Simulation summary

At the rev-vdW-DF2 level, splitting of chemisorbed SiFI2 into adsorbed SiFI and an iodine adatom on Si-terminated MoSi2(112) with the tetragonal structure shows a Si-I distance in the transition state (breaking bond) of 3.08 Å, a magnitude of the transition state's imaginary frequency (rigid slab) of 12 cm-1, a net Bader charge on the adsorbate in the transition state of -0.44 e and a zero-point correction to the forward barrier of -0.01 eV.